{"compound": "orthorhombic LiHgAsO4", "space_group": "Pnma", "system": "(100) slab", "method": "r²SCAN", "specific surface energy [J/m2]": 0.4}
{"compound": "Tb3Cu2Ge4", "space_group": "C2/m", "system": "(111) surface", "method": "r²SCAN", "specific surface energy [J/m2]": 1.3}
{"compound": "orthorhombic MoRu2", "space_group": "Cmcm", "system": "(010) slab", "method": "r²SCAN", "specific surface energy [J/m2]": 2.6}
{"compound": "orthorhombic La3B2N4", "space_group": "Immm", "system": "(110) slab", "method": "r2SCAN+rVV10", "specific surface energy [J/m2]": 1.3}
{"compound": "rhombohedral Mg3Ag4Ga", "space_group": "R-3m", "system": "(0001) slab", "method": "r²SCAN", "specific surface energy [J/m2]": 1.0}
{"compound": "trigonal BaNiTeO6", "space_group": "P312", "system": "(2-1-12) slab, no spin", "method": "r2SCAN+U", "remark": "may be polar", "specific surface energy [J/m2]": 0.9}
{"compound": "hexagonal ScAuGe", "space_group": "P63mc", "system": "(10-13) slab", "method": "r²SCAN", "specific surface energy [J/m2]": 1.3}
{"compound": "rhombohedral Fe2SiO4", "space_group": "R3m", "system": "(11-26) slab", "method": "r²SCAN", "remark": "may be polar", "specific surface energy [J/m2]": 1.4}
{"compound": "Zr3Se", "space_group": "P42/n", "system": "(231) surface", "method": "r²SCAN", "specific surface energy [J/m2]": 1.5}
{"compound": "petříčekite (CuSe2)", "system": "(101) slab", "method": "r²SCAN", "specific surface energy [J/m2]": 0.2}
{"compound": "hexagonal LaRh3Ge2", "space_group": "P6/mmm", "system": "(11-21) slab", "method": "r2SCAN+rVV10", "specific surface energy [J/m2]": 1.7}
{"compound": "monoclinic Mn3(PO4)2", "space_group": "P21/c", "system": "(10-1) slab", "method": "r2SCAN+rVV10", "specific surface energy [J/m2]": 0.8}